Calculated properties

We ran r2SCAN+D4 on Al4SbP3 (P-43m) and found that its ne − no is 0.000.